TASK predicts that CsOCN in Ima2 has a calculated offset of the lowest direct gap above the band gap from the TASK meta-GGA of 0.00 eV. r2SCAN gives Hf4N3 in R3m a volume of 13.2 Å³ per atom. PBEsol predicts that Sc3Ga4 in Immm has a formation energy of -0.62 eV per atom. r2SCAN+rVV10 predicts that an Au(111) (Fm-3m)/RbLaO2(10-14) (R-3m) junction, fit 2 has a shortest interatomic distance across the interface of 2.18 Å and an interface dipole of 2.39 eV.